Simulation summary

zinc-blende InSb (110) surface, 13.8-Å-thick slab
functional: DFT-r2SCAN
mean distance to the nearest neighbour: 2.827 Å
distance between the film's outermost nuclei: 12.19 Å
shortest distance between two atoms: 2.813 Å

GaSb (I-4m2), (100) surface, 11.1 Å film
functional: DFT-PBE
mean distance to the nearest neighbour: 2.892 Å
distance between the film's outermost nuclei: 9.169 Å
shortest distance between two atoms: 2.886 Å

NbW2Mo (010) surface (Cmm2), 9.0-Å-thick slab
functional: DFT-PBEsol
mean distance to the nearest neighbour: 2.692 Å
distance between the film's outermost nuclei: 6.806 Å
shortest distance between two atoms: 2.655 Å

InGaSb2 (Cm), (010) surface, 5.8 Å film
functional: DFT-PBE
mean distance to the nearest neighbour: 2.938 Å
distance between the film's outermost nuclei: 3.590 Å
shortest distance between two atoms: 2.884 Å

ordered CdS0.5Se0.5 (11-20) surface (P3m1), 4.3-Å-thick slab
functional: DFT-PBE
mean distance to the nearest neighbour: 2.517 Å
distance between the film's outermost nuclei: 2.730 Å
shortest distance between two atoms: 2.483 Å

ordered Hf0.5Ti0.5Si2 (110) surface (F222), 8.5-Å-thick slab
functional: DFT-PBEsol
mean distance to the nearest neighbour: 2.530 Å
distance between the film's outermost nuclei: 7.562 Å
shortest distance between two atoms: 2.463 Å

InGa2P3 (P63mc), (10-10) surface, 6.8 Å film
functional: DFT-r2SCAN
mean distance to the nearest neighbour: 2.354 Å
distance between the film's outermost nuclei: 5.292 Å
shortest distance between two atoms: 2.255 Å

hcp Cd (10-11) surface, 9.5-Å-thick slab
functional: DFT-PBE
mean distance to the nearest neighbour: 3.004 Å
shortest distance between two atoms: 3.004 Å

TiNbO4 (100) surface (Cmmm), 6.6-Å-thick slab
functional: DFT-r2SCAN
mean distance to the nearest neighbour: 1.899 Å
distance between the film's outermost nuclei: 6.240 Å
shortest distance between two atoms: 1.815 Å

Zr2PtCu (110) surface (P4/mmm), 4.7-Å-thick slab
functional: DFT-PBEsol
mean distance to the nearest neighbour: 2.670 Å
distance between the film's outermost nuclei: 2.484 Å
shortest distance between two atoms: 2.658 Å

GeGaSbTe4 (R3m), isolated sheet, 2-layer
functional: rev-vdW-DF2
mean distance to the nearest neighbour: 2.914 Å
height between the outermost atoms: 23.79 Å
mean spacing of the layers: 13.29 Å

Cd2ZnS3 (11-20) surface (P3m1), 8.1-Å-thick slab
functional: DFT-PBE
mean distance to the nearest neighbour: 2.405 Å
distance between the film's outermost nuclei: 6.680 Å
shortest distance between two atoms: 2.282 Å

TiTaSi2 (R-3m), (11-20) surface, 5.4 Å film
functional: DFT-PBE
mean distance to the nearest neighbour: 2.504 Å
distance between the film's outermost nuclei: 3.989 Å
shortest distance between two atoms: 2.406 Å

Zr3Al (Pm-3m), (111) surface, 7.5 Å film
functional: DFT-PBEsol
mean distance to the nearest neighbour: 2.976 Å
distance between the film's outermost nuclei: 4.989 Å
shortest distance between two atoms: 2.943 Å

LiOsO3 (11-20) surface (R-3c), 7.6-Å-thick slab
functional: DFT-PBEsol
mean distance to the nearest neighbour: 1.861 Å
distance between the film's outermost nuclei: 7.574 Å
shortest distance between two atoms: 1.751 Å

HfTi3N2 (Amm2), (010) surface, 3.5 Å film
functional: DFT-PBEsol
mean distance to the nearest neighbour: 2.038 Å
distance between the film's outermost nuclei: 2.562 Å
shortest distance between two atoms: 1.997 Å

rock-salt BaS (001) surface (Fm-3m), 19.3-Å-thick slab
functional: DFT-PBE
mean distance to the nearest neighbour: 3.163 Å
distance between the film's outermost nuclei: 15.96 Å
shortest distance between two atoms: 3.132 Å

ordered GeTe0.25Se0.75, isolated sheet
functional: DFT-PBE
mean distance to the nearest neighbour: 2.582 Å
height between the outermost atoms: 2.872 Å
lattice constant a: 8.098 Å
lattice constant b: 8.687 Å
mean distance from Se to its 3 nearest neighbours: 2.619 Å
mean distance from Te to its 3 nearest neighbours: 2.839 Å

Cu2Sb (001) surface (P4/nmm), 6.1-Å-thick slab
functional: DFT-PBE
mean distance to the nearest neighbour: 2.618 Å
distance between the film's outermost nuclei: 3.992 Å
shortest distance between two atoms: 2.509 Å

IrGa3 (P42/mnm), (100) surface, 6.5 Å film
functional: DFT-PBEsol
mean distance to the nearest neighbour: 2.434 Å
distance between the film's outermost nuclei: 4.583 Å
shortest distance between two atoms: 2.308 Å

Au2AgSn (001) surface (Cmcm), 7.4-Å-thick slab
functional: DFT-PBEsol
mean distance to the nearest neighbour: 2.867 Å
distance between the film's outermost nuclei: 5.148 Å
shortest distance between two atoms: 2.810 Å

Al2GaAs3 (Imm2), (010) surface, 6.1 Å film
functional: DFT-r2SCAN
mean distance to the nearest neighbour: 2.439 Å
distance between the film's outermost nuclei: 4.469 Å
shortest distance between two atoms: 2.422 Å

cubic CdTe (110) surface, 13.8-Å-thick slab
functional: DFT-PBEsol
mean distance to the nearest neighbour: 2.779 Å
distance between the film's outermost nuclei: 11.96 Å
shortest distance between two atoms: 2.762 Å

MgSnN2 (11-20) surface (P-6m2), 5.6-Å-thick slab
functional: DFT-PBE
mean distance to the nearest neighbour: 2.116 Å
distance between the film's outermost nuclei: 3.743 Å
shortest distance between two atoms: 2.095 Å

ordered Mg0.5Zn0.5O (10-10) surface (R-3m), 3.5-Å-thick slab
functional: DFT-r2SCAN
mean distance to the nearest neighbour: 1.976 Å
distance between the film's outermost nuclei: 2.283 Å
shortest distance between two atoms: 1.953 Å

bcc Sr (110) surface, 13.2-Å-thick slab
functional: DFT-PBEsol
mean distance to the nearest neighbour: 3.969 Å
distance between the film's outermost nuclei: 9.703 Å
shortest distance between two atoms: 3.969 Å

stumpflite (PtSb), (10-10) surface, 11.0-Å-thick slab
functional: DFT-PBE
mean distance to the nearest neighbour: 2.747 Å
distance between the film's outermost nuclei: 9.386 Å
shortest distance between two atoms: 2.729 Å

ScNbB2 (100) surface (Pmn21), 7.9-Å-thick slab
functional: DFT-PBE
mean distance to the nearest neighbour: 2.063 Å
distance between the film's outermost nuclei: 6.693 Å
shortest distance between two atoms: 1.733 Å

FeCo4 (001) surface (C2/m), 5.3-Å-thick slab
functional: DFT-PBEsol
mean distance to the nearest neighbour: 2.380 Å
distance between the film's outermost nuclei: 3.990 Å
shortest distance between two atoms: 2.369 Å

vacancy-ordered double perovskite Cs2SnCl6 (111) surface, 12.4-Å-thick slab
functional: DFT-r2SCAN
mean distance to the nearest neighbour: 2.720 Å
distance between the film's outermost nuclei: 8.879 Å
shortest distance between two atoms: 2.446 Å

TiO2 (10-11) surface (P3121), 3.9-Å-thick slab
functional: DFT-PBE
mean distance to the nearest neighbour: 1.882 Å
distance between the film's outermost nuclei: 2.020 Å
shortest distance between two atoms: 1.878 Å

NbMo2CN2 (P3m1), (11-20) surface, 7.3 Å film
functional: DFT-PBE
mean distance to the nearest neighbour: 2.099 Å
distance between the film's outermost nuclei: 5.826 Å
shortest distance between two atoms: 2.007 Å